1. bixbyite In2O3 [Ia-3], Cu on In's site, charge 0, spin 1, on the In site with 6 O at a mean 2.18 Å, about S6 symmetry, nucleus: In with 6 O at 2.14 to 2.23 Å, 6.36 Å from the atom with the most spin, mean of 6 alike: r2SCAN on HSE06 geometries (remark: the sign means little, as η is near 1) e²Qq/h of ¹¹⁵In 98.6 MHz